Simulation summary

crystal  symmetry  system  method  remark  result
NaTaOCl4  C2  -0.8% biaxial strain in the (100) plane  DFT (LDA)  -  energy relative to the unstrained cell 1.607 meV/atom; mean in-plane stress, positive in tension -1.479 GPa
tetragonal Al2Ga4Sb3As3  P-4m2  -  DFT-PBEsol  doubtful: the gap is so narrow that the bands may be crossed or inverted  calculated band gap 0.14 eV
tetragonal MoSrSe4  I41/a  -  PET-MAD-S 1.6+D3(BJ) (machine-learned potential)  -  bulk modulus 36 GPa
orthorhombic InSc3O  Pmmm  -  MS2  -  volume 18.0 Å³ per atom
tetragonal CoZrGe  P4/nmm  -  DFT-r2SCAN  -  energy of formation -0.66 eV per atom
rhombohedral PbGe3  R-3m  -  HSEsol  -  volume 26.4 Å³ per atom
cubic vacancy-ordered double perovskite rubidium hexaiodotellurate  -  on the lattice of Cs2TeI6  r2SCAN50  -  calculated smallest direct gap 4.124 eV
monoclinic SrGeTa2O8  C2/m  -  DFT-PBEsol  -  volume 15.0 Å³ per atom